{"formula": "MnSb2F12(0 1 0)", "sg": "P-1", "case": "outermost layer a half-occupied layer of F, subsurface Sb, a half-occupied layer of F and Mn", "xc": "r2SCAN+U+rVV10", "surface formation energy [J/m2]": 0.33}
{"formula": "Co2MgSrF8(1 0 -1)", "sg": "P2/m", "case": "outermost layer F, subsurface F and 2 F", "xc": "r2SCAN+U", "surface formation energy [J/m2]": 0.40}
{"formula": "Ga3Ti5(10-10)", "sg": "P63/mcm", "case": "outermost layer Ga, subsurface Ti", "xc": "DFT (r2SCAN)", "surface formation energy [J/m2]": 2.07}
{"formula": "C34H18O20Sr5", "sg": "P-1", "case": "(001) surface, ending in 2 H over half a plane of H, 2 C and 2 C", "xc": "r2SCAN+rVV10", "surface formation energy [J/m2]": 0.11}
{"formula": "NiWP2(10-10)", "sg": "P63/mmc", "case": "outermost layer P, subsurface WNi", "xc": "DFT (r2SCAN)", "surface formation energy [J/m2]": 1.86}
{"formula": "Al3FeZn2O8(01-12)", "sg": "R-3m", "case": "outermost layer a half-occupied layer of Al2O4, subsurface Zn", "xc": "r2SCAN+U", "surface formation energy [J/m2]": 1.45}
{"formula": "Ir2LaB2C(1 1 2)", "sg": "I4/mmm", "case": "outermost layer B, subsurface LaIr2C", "xc": "DFT (r2SCAN)", "surface formation energy [J/m2]": 1.58}
{"formula": "KHoW2O8 (KHoW)", "sg": "C2/c", "case": "(2 2 -1) slab, outermost layer O, subsurface KWO", "xc": "DFT (r2SCAN)", "surface formation energy [J/m2]": 0.74}
{"formula": "PtAgF5(0 1 0)", "sg": "C2/c", "case": "outermost layer 2 F, subsurface Ag", "xc": "DFT (r2SCAN)", "surface formation energy [J/m2]": 0.13}
{"formula": "MgPd5Te", "sg": "P4/mmm", "case": "(100) surface, ending in half a plane of MgPd2 over Pd3Te", "xc": "DFT (r2SCAN)", "surface formation energy [J/m2]": 1.26}
{"formula": "MgPt5Ge", "sg": "P4/mmm", "case": "(001) surface, ending in half a plane of Ge over 2 Pt", "xc": "DFT (r2SCAN)", "surface formation energy [J/m2]": 1.48}
{"formula": "MnBaAsF(1 0 0)", "sg": "P4/nmm", "case": "outermost layer MnBaAsF, subsurface MnBaAsF", "xc": "DFT (r2SCAN)", "surface formation energy [J/m2]": 0.85}
{"formula": "ordered CdTe0.75S0.25(1 1 0)", "sg": "Pmn21", "case": "outermost layer CdS, subsurface CdTe", "xc": "r2SCAN+rVV10", "surface formation energy [J/m2]": 0.38}
{"formula": "Ta3NiS6(10-10)", "sg": "P6322", "case": "outermost layer NiTa2S4, subsurface Ta2S4", "xc": "DFT (r2SCAN)", "surface formation energy [J/m2]": 1.47}
{"formula": "Ir3MnLa2(01-12)", "sg": "R-3m", "case": "outermost layer a half-occupied layer of MnIr, subsurface La", "xc": "DFT (r2SCAN)", "surface formation energy [J/m2]": 1.38}
{"formula": "Al3NiY(1 0 0)", "sg": "Pnma", "case": "outermost layer Al, subsurface NiAl", "xc": "DFT (r2SCAN)", "surface formation energy [J/m2]": 1.68}
{"formula": "HfPtAl", "sg": "P-62m", "case": "(10-10) surface, ending in Hf over Pt", "xc": "DFT (r2SCAN)", "surface formation energy [J/m2]": 2.17}
{"formula": "RbVO3 (rubidium metavanadate)", "sg": "Pbcm", "case": "(0 1 0) slab, outermost layer O, subsurface Rb", "xc": "DFT (r2SCAN)", "surface formation energy [J/m2]": 0.26}
{"formula": "PtY6Se2S3(1 1 -2)", "sg": "C2/m", "case": "outermost layer PtY6Se2S3, subsurface PtY6Se2S3", "xc": "DFT (r2SCAN)", "surface formation energy [J/m2]": 0.74}
{"formula": "GdBaO2(10-11)", "sg": "R-3m", "case": "outermost layer a half-occupied layer of Gd, subsurface O", "xc": "DFT (r2SCAN)", "surface formation energy [J/m2]": 0.64}
{"formula": "Ga(NH3)F3", "sg": "Aem2", "case": "(100) surface, ending in half a plane of F over H2F", "xc": "r2SCAN+rVV10", "surface formation energy [J/m2]": 0.72}
{"formula": "PtRb2S2(0 1 1)", "sg": "Immm", "case": "outermost layer Rb, subsurface S", "xc": "r2SCAN+rVV10", "surface formation energy [J/m2]": 0.41}
{"formula": "K3H5P4O14(1 1 0)", "sg": "C2/c", "case": "outermost layer H (out of KHPO2), subsurface a half-occupied layer of O, HPO, K, O, O, O, a half-occupied layer of O, HPO, KPO2 (out of KHPO2) and O", "xc": "DFT (r2SCAN)", "surface formation energy [J/m2]": 0.25}
{"formula": "Cu2Mg2Ca3As4(0001)", "sg": "P-3m1", "case": "outermost layer Mg, subsurface As", "xc": "DFT (r2SCAN)", "surface formation energy [J/m2]": 0.70}